{"compound": "bare TiC(100)", "system": "ordered monolayer of the amine C4H11N (R-NH2 → RNH2*, R = butyl)", "method": "rev-vdW-DF2", "remark": "not checked against measurements; a small difference, which magnifies errors", "reaction energy per additional molecule as coverage goes from 3.57 to 4.29 nm⁻² (negative if favourable) [eV]": -0.8, "reaction energy per additional molecule as coverage goes from 4.29 to 5.36 nm⁻² (negative if favourable) [eV]": -0.9}
{"compound": "H segregated at the Σ5 (310)[001] symmetric tilt grain boundary in fcc Al", "system": "one solute atom per 1.01 nm²", "method": "DFT-r2SCAN", "remark": "this method missed its lab check", "E_seg,min (from a bulk Al interstitial site, negative if bound) [eV]": -0.37}
{"compound": "ZB gallium monoarsenide", "system": "interstitial W, charge +1, spin 1/2, about C3v symmetry, nucleus: Ga with 4 As at 2.37 to 2.48 Å and 1 W at 2.74 Å, 2.74 Å from the atom with the most spin", "method": "DD-PBE0 on HSE06 geometries", "local spin population from Voronoi analysis [electrons]": 0.023}
{"compound": "silicon(IV) oxide (SiO2)", "system": "primary Si recoil, α-quartz structure, bonded to 4 O, 180-atom cell at 0 K, kicked about 3° off [0001], 42° from pointing at a bonded neighbour, on a line that passes 0.9 Å from the O atom 4.3 Å ahead, one trajectory after a recoil of 46.9 eV", "method": "r²SCAN molecular dynamics", "kinetic energy of the primary knock-on atom at 3.77 fs [eV]": 37.26, "kinetic energy of the primary knock-on atom at 5.08 fs [eV]": 32.96, "kinetic energy of the primary knock-on atom at 7.19 fs [eV]": 29.47, "kinetic energy of the primary knock-on atom at 11.07 fs [eV]": 26.94, "kinetic energy of the primary knock-on atom at 16.87 fs [eV]": 22.48, "kinetic energy of the primary knock-on atom at 24.18 fs [eV]": 16.86}
{"compound": "gaseous SnMe3(OAc)", "system": "name: (acetato)trimethyltin", "method": "binary-encounter-Bethe (BEB) theory on G0W0 levels//ωB97X-D3(BJ)", "remark": "not checked against measurements", "kiz (Maxwellian, Te = 2 eV) [m³/s]": 3.9e-16, "kiz (Maxwellian, Te = 3 eV) [m³/s]": 3.6e-15, "kiz (Maxwellian, Te = 5 eV) [m³/s]": 2.6e-14, "kiz (Maxwellian, Te = 10 eV) [m³/s]": 1.4e-13}
{"compound": "a-Na2Si2O5", "system": "reaction Na-O + H2 → Na-H + H-O of one molecule with one Na-O bond, mean over 2 typical bonds", "method": "PBE0-D3(BJ) on r²SCAN+rVV10 geometries", "remark": "barely checked against measurements; a learned potential made the glass; probably about 0.2 eV too low, to judge by coupled cluster on molecules; the search is unsure in glasses with a metal; many such bonds gave no path; at some sites the attacked bond doesn't fully break; at some sites it includes a lasting rearrangement of the glass", "relative TS energy ΔETS (w.r.t. the gas-phase reactant and guest-free glass) [eV]": 1.65}
{"compound": "corundum (aluminium oxide)", "system": "Cl–O complex (Cl_O–O_i), charge 0, spin 1/2, about C1 symmetry, nucleus: Cl with 4 Al at 2.16 to 2.31 Å, part of the defect, 3.12 Å from the atom with the most spin", "method": "DFT-HSE06", "remark": "this charge is never the stable one; the isotropic part lacks core polarization; in a test radical the isotropic part was over 25% off the all-electron value", "³⁵Cl A-tensor eigenvalue with the smallest absolute value [MHz]": -2.55, "³⁵Cl principal hyperfine coupling constant of intermediate magnitude [MHz]": -2.91, "chlorine-35 hyperfine interaction principal value of greatest magnitude [MHz]": -3.07}
{"compound": "H interstitial close to the Si(001)/Si4O5N2 interface", "system": "0.0 Å into the amorphous Si4O5N2 from interface 1, bonded to 1 Si at charge +1, bonded to 1 Si at charge -1, Fermi level at the VBM of Si, against H2 molecules", "method": "DFT-HSE06", "remark": "one site in one model; includes a wider rearrangement of the stack; not converged with the cell's size; not checked against measurements", "ΔEf, charge state -1 [eV]": 0.90}
{"compound": "zinc-blende CdTe", "space_group": "F-43m", "system": "Pb on Cd's site, net spin 1 μB at charge +1 and 0 μB at charge 0", "method": "DFT-r2SCAN", "remark": "from an extrapolated curve; such barriers missed their lab check, and real ones can be far lower", "height of the crossing point above the initial-state minimum in the configuration coordinate diagram, hole capture at q = 0 [eV]": 0.01}
{"compound": "amorphous mixed oxide of indium, gallium and zinc in the atomic proportions 2:1:3", "system": "O atom (bonded to 2 In, 1 Ga and 1 Zn; 2.64 Å from the defect) at an O vacancy holding one H (charge +1; as H on metal; the missing O was bonded to 2 In and 1 Ga; nearest metals In at 2.1 Å, In at 2.3 Å, Ga at 2.7 Å, Zn at 3.0 Å and Ga at 3.2 Å)", "method": "DFT-r2SCAN", "remark": "not checked against measurements; a learned potential made the glass; includes a lasting rearrangement of the glass; without the cell's charged background, about 0.2 eV higher per unit of positive charge; with the core hole its sign may differ", "initial-state ΔBE(O 1s) vs. the O mean in the defect-free film [eV]": 0.72, "initial-state O 1s core-level shift (CLS) from the same atom's binding energy in the pristine structure [eV]": 0.20}
{"compound": "GaP", "space_group": "F-43m", "system": "recoiling Ga atom, bonded to 4 P, 144-atom cell at 0 K, kicked about 3° off [111], 3° from pointing at a bonded neighbour, on a line that passes 0.1 Å from the P atom 2.4 Å ahead, one trajectory after a recoil of 14.3 eV", "method": "r²SCAN molecular dynamics", "kinetic energy of the primary knock-on atom at 58.6 fs [eV]": 0.30, "kinetic energy of the primary knock-on atom at 86.92 fs [eV]": 0.21, "kinetic energy of the primary knock-on atom at 131.08 fs [eV]": 0.13, "kinetic energy of the primary knock-on atom at 193.7 fs [eV]": 0.15, "kinetic energy of the primary knock-on atom at 292.82 fs [eV]": 0.43, "kinetic energy of the primary knock-on atom at 433.69 fs [eV]": 0.16}
{"compound": "nickel monosilicide (NiSi)", "space_group": "Pnma", "system": "Zr randomly substituted for Si, 6.2 per 100 lattice sites, or 12% of the Si sites", "method": "DFT-PBEsol", "remark": "many defects may have changed form on relaxing; a cell changed shape, which a film might not allow", "r.m.s. atomic displacement √⟨u²⟩ relative to the lattice sites [Å]": 0.31, "ε_max, largest principal strain against the volume-matched perfect crystal, in any cell, ±2 pp [%]": 3.6}
{"compound": "amorphous In-Ga-Zn oxide (In:Ga:Zn = 1:3:2)", "system": "Ga atom (bonded to 4 O; 2.44 Å from the defect) at interstitial H (charge +1; as a hydroxyl; nearest metals Ga at 2.4 Å, In at 2.6 Å, Ga at 2.7 Å, Zn at 2.9 Å and Ga at 3.2 Å)", "method": "LAK on r²SCAN geometries", "remark": "such values missed their lab check; a learned potential made the glass", "⁷¹Ga C_Q [MHz]": -17.5}
{"compound": "tetragonal rutile tin(IV) oxide", "system": "Mo substituting for Sn, net spin 0 μB at charge +2 and 1 μB at charge +1", "method": "DFT-r2SCAN", "remark": "such barriers missed their lab check, and real ones can be far lower", "electron capture barrier Eb (classical, CCD, initial charge state q = +2) [eV]": 0.05, "Marcus electron-capture barrier, q = +2 [eV]": 0.06, "height of the crossing point above the initial-state minimum in the configuration coordinate diagram, hole capture at q = +1 [eV]": 0.01, "Marcus-theory energy barrier to hole capture, initial charge +1 [eV]": 0.01}
{"compound": "rutile (titanium(IV) oxide)", "system": "Hg substituting for Ti, net spin 1 μB at charge +1 and 0 μB at charge 0", "method": "DD-r²SCAN + one-dimensional multiphonon theory with HSE06 coupling", "remark": "one charge is never the lowest (negative U); depends on the cell's size; the host also self-traps holes; from an extrapolated curve; other routes probably dominate; such values missed their lab check badly, and real capture can be far faster", "direct non-radiative multiphonon capture cross-section for holes at 300 K, defect initially in charge state 0 [cm²]": 2.4e-18}
{"compound": "amorphous mixed oxide of indium, gallium and zinc in the atomic proportions 1:1:2", "system": "O atom (neighbours Ga at 1.83 Å (which has 4 O), Zn at 1.92 Å (4 O), Zn at 1.92 Å (4 O); 3.45 Å from the defect) at an O vacancy (charge +2; the missing O was bonded to 4 Zn; nearest metals Zn at 2.2 Å, Zn at 2.5 Å, Zn at 2.6 Å, Ga at 3.3 Å and Ga at 3.6 Å)", "method": "LAK on r²SCAN geometries", "remark": "such values missed their lab check; a learned potential made the glass", "¹⁷O quadrupolar coupling constant C_Q [MHz]": 4.10, "electric-field-gradient (EFG) asymmetry η": 0.36}
{"compound": "interstitial hydrogen in amorphous indium gallium oxide (In:Ga = 1:2)", "system": "180-atom sample no. 7", "method": "r²SCAN + transition-state theory", "remark": "a learned potential made the glass; the activation energy is too high, to judge by measurements", "log10(D [cm²/s]) (q = +1, T = 100 °C)": -19.7, "log10(D [cm²/s]) (q = +1, T = 200 °C)": -16.0, "log10(D [cm²/s]) (q = +1, T = 300 °C)": -13.5, "log10(D [cm²/s]) (q = +1, T = 400 °C)": -11.8}
{"compound": "amorphous ternary oxide containing indium and zinc in a mole ratio of 1 to 2", "system": "H atom (neighbours Zn at 1.63 Å (which has 3 O), Zn at 1.69 Å (3 O), Zn at 2.20 Å (3 O); nearest O at 2.74 and 2.77 Å) at an O vacancy holding one H (charge -1; as H on metal; the missing O was bonded to 4 Zn; nearest metals Zn at 1.8 Å, Zn at 1.8 Å, Zn at 2.0 Å, Zn at 2.1 Å and Zn at 2.9 Å)", "method": "LAK on r²SCAN geometries", "remark": "such values missed their lab check, which had only other elements; a learned potential made the glass; it may ionize in a larger cell; metals trap two of the electrons, and in HSE06 such forms are almost never as stable as charge +1", "²H quadrupole coupling constant C_Q [MHz]": 0.058, "electric-field-gradient (EFG) asymmetry η": 0.70}
{"compound": "amorphous ternary oxide containing gallium and zinc in a mole ratio of 1 to 5", "system": "O atom (neighbours Zn at 1.93 Å (which has 3 O), Zn at 1.97 Å (4 O), Zn at 2.01 Å (4 O), Zn at 2.02 Å (4 O); 2.79 Å from the defect) at an O vacancy (charge 0; the missing O was bonded to 5 Zn; nearest metals Zn at 1.9 Å, Zn at 2.0 Å, Zn at 2.1 Å, Zn at 2.4 Å and Zn at 2.6 Å)", "method": "DFT-r2SCAN", "remark": "not checked against measurements; a learned potential made the glass; with the core hole its sign may differ", "initial-state ΔBE(O 1s) vs. the O mean in the defect-free film [eV]": 0.17, "initial-state O 1s core-level shift (CLS) from the same atom's binding energy in the pristine structure [eV]": 0.29}
{"compound": "surface reaction Si2H6_ads → SiH3SiH2_ads + H_ads on Ru(10-15) with 5.9 × 10¹⁴ cm⁻² of preadsorbed Si", "system": "1.35 nm² cell", "method": "r²SCAN+rVV10//rev-vdW-DF2", "remark": "the same calculation in rev-vdW-DF2 missed its lab check on clean surfaces' barriers; an adsorbate has partly split; an adsorbed state may be short-lived; it may split as it lands", "intrinsic activation energy of the surface step, from the adsorbed reactant [eV]": 0.02}
{"compound": "amorphous In-Ga-Zn oxide (In:Ga:Zn = 3:1:1)", "system": "Ga atom (bonded to 4 O; 3.90 Å from the defect) at an O vacancy holding one H (charge +1; as H on metal; the missing O was bonded to 4 In; nearest metals In at 2.1 Å, In at 2.2 Å, In at 2.6 Å, In at 2.6 Å and In at 3.7 Å)", "method": "HSE06 on r²SCAN geometries", "remark": "such values missed their lab check; a learned potential made the glass; the sign means little, as η is near 1", "⁷¹Ga C_Q [MHz]": -26.0}
{"compound": "indium gallium zinc oxide (InGaZnO4)", "space_group": "P2/m", "system": "N–Si complex (N_O–Si_Ga), with its cations ordered, on the O site with 2 Ga + 2 Zn neighbours at a mean 2.03 Å, net spin 0 μB at charge +2 and 1 μB at charge +1, in a metastable form at charge +2", "method": "DD-r²SCAN", "remark": "a lower electronic state was found; one vibration describes it poorly; such barriers missed their lab check, and real ones can be far lower", "height of the crossing point above the initial-state minimum in the configuration coordinate diagram, hole capture at q = +1 [eV]": 0.52}
{"compound": "ZrSiO4", "space_group": "I41/amd", "system": "N on O's site next to Y on Zr's site, charge 0, spin 1, about Cs symmetry, nucleus: Si with 3 O at 1.58 to 1.60 Å and 1 N at 1.78 Å, 1.78 Å from the atom with the most spin", "method": "PBEsol on HSE06 geometries", "remark": "the isotropic part lacks core polarization", "isotropic ²⁹Si hyperfine parameter A_iso [MHz]": 23.8, "anisotropic part b of the silicon-29 hyperfine interaction (where A∥ = a + 2b) [MHz]": -0.34}
{"compound": "amorphous In-Ga oxide (In:Ga = 2:1)", "system": "O atom (bonded to 3 Ga at 1.83 to 2.22 Å), defect-free, quenched sample 6", "method": "HSE06 on r²SCAN geometries", "remark": "such values missed their lab check; a learned potential made the glass", "¹⁷O quadrupolar coupling constant C_Q [MHz]": 5.41}